First-principles data

r2SCAN meta-GGA predicts that Ta5W(010) in Cmmm, No. 65 (slab thickness = 20.8 Å) has a surface energy of 2.62 J/m2.
r2SCAN+SOC predicts that SrRh2(10-10) in P63/mmc, No. 194 (slab thickness = 14.0 Å) (remark: doubtful: it includes the strain energy of another functional's geometry) has a surface energy of 1.14 J/m2.
HISS gives the (101) surface of ZrCo2Ni4 in I4/mmm (11.0 Å film) (remark: doubtful: it includes the strain energy of another functional's geometry) a surface energy of 1.20 J/m2.
vdW-DF-C09 predicts that SrZnAsF(100) in P4/nmm, No. 129 (slab thickness = 8.1 Å) (remark: doubtful: it includes the strain energy of another functional's geometry) has a surface energy of 0.98 J/m2.
HSE06 hybrid DFT gives the (110) surface of Hf2ZrNi in P4/mmm (6.7 Å film) (remark: doubtful: it includes the strain energy of another functional's geometry) a surface energy of 1.71 J/m2.
HSE06 hybrid DFT gives ThPt2B2C(100) in I4/mmm, No. 139 (slab thickness = 7.6 Å) (remark: doubtful: it includes the strain energy of another functional's geometry) a surface energy of 2.25 J/m2.
HSE06 hybrid DFT gives NbW5Mo4(110) in P4/mmm, No. 123 (slab thickness = 4.5 Å) (remark: doubtful: it includes the strain energy of another functional's geometry) a surface energy of 3.29 J/m2.
DFT-LDA gives Ba2CN2Br2(010) in C2/m, No. 12 (slab thickness = 9.2 Å) (remark: doubtful: it includes the strain energy of another functional's geometry) a surface energy of 0.44 J/m2.
N12-SX predicts that the (11-20) surface of Mg4ZnSe5 in R3m (6.2 Å film) (remark: doubtful: it includes the strain energy of another functional's geometry) has a surface energy of 0.47 J/m2.
DFT-LDA gives the (10-10) surface of PdPtSb2 in P-3m1 (14.3 Å film) (remark: doubtful: it includes the strain energy of another functional's geometry) a surface energy of 0.87 J/m2.
HSE06 hybrid DFT predicts that the (001) surface of Hf4TiC2N3 in Immm (7.9 Å film) (remark: doubtful: it includes the strain energy of another functional's geometry) has a surface energy of 4.19 J/m2.
DFT (PBEsol) gives Ni6Zn2N(111) in Fm-3m, No. 225 (slab thickness = 4.2 Å) a surface energy of 2.09 J/m2.
DFT (PBEsol) predicts that Sc2InGa2N5(010) in C2/m, No. 12 (slab thickness = 9.0 Å) has a surface energy of 0.96 J/m2.
r2SCAN meta-GGA gives the (100) surface of In4AlPSb4 in Imm2 (8.9 Å film) a surface energy of 0.44 J/m2.
HISS gives the (11-20) surface of RaCa2As2 in P-3m1 (4.9 Å film) (remark: doubtful: it includes the strain energy of another functional's geometry) a surface energy of 0.65 J/m2.
optB88-vdW predicts that the (110) surface of RbCuC2 in P4/mmm (6.3 Å film) (remark: doubtful: it includes the strain energy of another functional's geometry) has a surface energy of 0.27 J/m2.